{"formula": "monoclinic TiMoCo2Si2 (titanium molybdenum cobalt silicide)", "sg": "#11", "xc": "PET-OMat-S (machine-learned potential)", "formation energy [eV per atom]": -0.7}
{"formula": "trigonal GeSiCSn", "sg": "#156", "case": "biaxial ε∥ = -2%, (0001) plane", "xc": "optB88-vdW", "calculated band gap [eV]": 0.0}
{"formula": "rhombohedral NbWAl10 intermetallic", "sg": "#148", "case": "-2% strain applied along the [0001] axis", "xc": "rSCAN", "density of states within about 0.4 eV of the Fermi level [states/eV per atom]": 0.185}
{"formula": "ZrSeTe", "case": "sheet", "xc": "r2SCAN meta-GGA", "calculated smallest direct gap [eV]": 0.703}
{"formula": "monoclinic ScInAl4N6 (scandium indium aluminum nitride)", "sg": "#8", "case": "biaxial ε∥ = -0.75%, (010) plane", "xc": "DFT (PBEsol)", "longest distance from N to its first shell of neighbours [Å]": 2.185, "strain normal to the (010) plane [%]": 0.633}
{"formula": "orthorhombic ordered Ta0.4Nb0.6N", "sg": "#71", "xc": "MACE-MPA-0 (machine-learned potential)", "volume [Å³ per atom]": 11}
{"formula": "rhombohedral CoZrO3 (cobalt zirconium oxide)", "sg": "#161", "case": "in the MnZrO3 lattice", "xc": "PBE+U", "remark": "doubtful: the run may have ended in a false, metastable or unconverged electronic or spin state", "calculated band gap [eV]": 0.0}
{"formula": "Sb4SeTe5", "sg": "P1", "xc": "r2SCAN meta-GGA", "remark": "doubtful: the gap is so narrow that the bands may be inverted", "hole mass (harmonic mean over directions) [m_e]": 0.106}
{"formula": "tetragonal RbCuVN2 (rubidium copper vanadium nitride)", "sg": "#115", "xc": "PET-OMat-S (machine-learned potential)", "formation energy [eV per atom]": -0.3}
{"formula": "BiTaSe4", "sg": "Cmmm", "xc": "r2SCAN+rVV10", "density of states within about 0.2 eV of the Fermi level [states/eV per atom]": 0.163}
{"formula": "monoclinic Hf2Ta5N7 (hafnium tantalum nitride)", "sg": "#12", "xc": "DFT (PBE)", "formation energy [eV per atom]": -1.1}
{"formula": "Ga5Al3As2Sb6", "sg": "Pm", "case": "+2.4% uniaxial strain along [010], other dimensions held", "xc": "PET-OMat-S+D3(BJ) (machine-learned potential)", "energy relative to the unstrained cell [meV/atom]": 4.552, "uniaxial stress, positive in tension [GPa]": 2.162}